Simulation summary

PdKSb [Cmcm, orthorhombic]; DFT (r2SCAN); calculated Eg 0.0 eV
TiHfB4 [P6/mmm, hexagonal]; phonons alone in r2SCAN, at 300 K; electron mean free path λ at 300 K (r2SCAN) 40.7 nm
CaP3 [P-1, triclinic]; DFT (r2SCAN); magnetization M 0.0 μ_B/atom
HfAl3ZnN5 [R3m, rhombohedral]; hybrid DFT (HSE06); calculated lowest direct bandgap 0.76 eV